| crystal | space group | system | theory | remark | surface energy γ [J m⁻²] | measured |
|---|---|---|---|---|---|---|
| cobalt silver antimonide CoAgSb2 | P-3m1, No. 164 | (10-10) slab, 3.5 Å film | DFT-LDA | - | 0.9 | - |
| (010) WNb2CN2 surface | Amm2, No. 38 | 4.4 Å film | SevenNet-l3i5 (machine-learned potential) | - | 2.3 | - |
| RbMnBr3 (rubidium manganese bromide) | P6_3/mmc, No. 194 | (10-10) slab, 6.6 Å film | PET-OMat-S (machine-learned potential) | - | 0.1 | - |
| ZrO2 | Pca21 | (100) surface, 10.6 Å film | DFT (PBEsol) | doubtful: it includes the strain energy of another functional's geometry | 1.5 | ZrO2 (monoclinic, P21/c): mean surface energy 2.9 J/m² (surface enthalpy, hydrated surface, averaged over facets, calorimetry on nanoparticles) |
| (100) ordered Zr0.5Ti0.5O2 surface | I-4m2, No. 119 | 7.8 Å film | DFT (PBE) | - | 0.6 | - |
| (001) B11 AgZr surface | - | 6.5 Å film | r2SCAN meta-GGA | - | 2.6 | - |
| anatase HfO2 | I41/amd | (001) surface, 13.2 Å film | MACE-MPA-0 (machine-learned potential) | - | 1.2 | - |
| indium aluminum nitride In2AlN3 | Cmc2_1, No. 36 | (100) slab, 10.2 Å film | PW91 | doubtful: it includes the strain energy of another functional's geometry | 1.5 | - |
| (100) monoclinic cobalt monogermanide surface | C2/m, No. 12 | 11.6 Å film | DFT (PBE) | - | 1.7 | - |
| (110) B2 TiRu surface | Pm-3m, No. 221 | 10.9 Å film | DFT (PBE) | - | 2.6 | - |
| (100) ordered Ga0.8Al0.2Bi surface | Imm2, No. 44 | 9.0 Å film | DFT (PBEsol) | - | 0.4 | - |
| NiSe (nickel selenide) | R3m, No. 160 | (11-20) slab, 19.7 Å film | DFT (PBEsol) | - | 0.7 | - |
| α-quartz SiO2 | P3221 | (0001) surface, 16.3 Å film | PBE+D3(BJ) | doubtful: it includes the strain energy of another functional's geometry | 2.3 | SiO2 (quartz, P3121): mean surface energy 0.78 J/m² (powder) |
| NiPd intermetallic | P-3m1, No. 164 | (10-10) slab, 9.3 Å film | DFT (PBE) | - | 1.3 | - |
| (111) Cu3Au-type Pt3Zn surface | - | 9.1 Å film | DFT-LDA | doubtful: it includes the strain energy of another functional's geometry | 1.9 | - |
| Pt (platinum) | - | (001) slab, 7.8 Å film | CHGNet 0.3.0 (machine-learned potential) | - | 1.3 | Pt (Fm-3m): mean surface energy 2.28 J/m² (at the melting point) |
| CoCu2 intermetallic | Fm-3m, No. 225 | (111) slab, 16.0 Å film | DFT (PBE) | doubtful: the cells may differ in a second way, such as a distortion that only some of them made, so their differences needn't come from the stated change | 0.1 | - |
| (100) GeSi2N4 surface | P2_1/m, No. 11 | 13.5 Å film | PET-MAD-S 1.6 (machine-learned potential) | - | 2.4 | - |
| MgAg2 | Cmcm | (001) surface, 11.9 Å film | r2SCAN meta-GGA | doubtful: it includes the strain energy of another functional's geometry | 0.9 | - |
| TaW intermetallic | Cmmm, No. 65 | (010) slab, 13.8 Å film | PET-OMAD-S (machine-learned potential) | - | 3.0 | - |
| FePtNi | P3m1 | (11-20) surface, 5.3 Å film | EAM (force field) | - | 2.5 | - |
| CoCu intermetallic | C2/m, No. 12 | (100) slab, 16.5 Å film | DFT (PBE) | - | 1.5 | - |
| NiAl4 intermetallic | I4/m, No. 87 | (001) slab, 5.8 Å film | DFT (PBE) | - | 1.0 | - |
| hafnium zirconium nitride HfZr2N3 | P2_1/m, No. 11 | (100) slab, 11.2 Å film | MACE-MPA-0 (machine-learned potential) | - | 2.3 | - |